niobium disilicide (NbSi2) [No. 180], Al_Si defect by DFT (r2SCAN) (remark: not checked against measurements) -> defect formation energy relative to the lowest-energy Al site at the Nb-rich limit where a native defect becomes spontaneous 0.00 eV, defect formation energy relative to the lowest-energy Al site at the Si-rich limit where a native defect becomes spontaneous 1.70 eV, formation energy above that of the most favorable Al site, for chemical potentials at the middle of their allowed range 0.00 eV